First-principles data

compound & space group & method & formation energy from the elements [eV per atom] \\
\hline
SiBO2N & Ima2 & r2SCAN meta-GGA & -2.27 \\
Al2Si7As2 & R3m, #160 & r2SCAN meta-GGA & -0.19 \\
LaGaN2 & Pbca, #61 & r2SCAN meta-GGA & -0.95 \\
Ca3GeSe4 & R-3m, #166 & r2SCAN+rVV10 & -1.76 \\
AgInSiSe4 & I-4, #82 & r2SCAN+rVV10 & -0.49 \\
ZnAlSbTe & R3m, #160 & r2SCAN+rVV10 & -0.38 \\
Er2NiH6 & I4/mmm, #139 & r2SCAN meta-GGA & -0.60 \\
AsP7 & P1, #1 & HSE06 hybrid DFT & 0.06 \\
PtWO4 & Pnma, #62 & r2SCAN+U & -1.49 \\
BeGeN2 & Pmc2_1, #26 & r2SCAN+rVV10 & -0.83 \\
Y4ON3 & C2/m, #12 & r2SCAN meta-GGA & -2.31 \\
Si3F10 & Pm, #6 & HSE06 hybrid DFT & -3.14 \\